Compound, Space group, Case, Theory, Remark, "ΔE_form at ε_vol = -1.5% (hydrostatic), q = -1, EF at VBM [meV]", "ΔE_form at ε_vol = +1.5% (hydrostatic), q = -1, EF at VBM [meV]", "E_form(ε_biax = -2%) − E_form(ε_biax = 0), (001) plane, q = -1, EF = EV [meV]", "E_form(ε_biax = +2%) − E_form(ε_biax = 0), (001) plane, q = -1, EF = EV [meV]", "ΔE_form (-1% strain, uniaxial stress ∥ [100], q = -1, EF at VBM, most stable orientation) [meV]", "ΔE_form (+1% strain, uniaxial stress ∥ [100], q = -1, EF at VBM, most stable orientation) [meV]"
α-aluminium oxide, "R-3c, rhombohedral", "O-site C neighboring interstitial H, ground-state configuration in each charge state", HSE06 hybrid DFT, not checked against measurements, 196, -194, 321, -531, 49, -99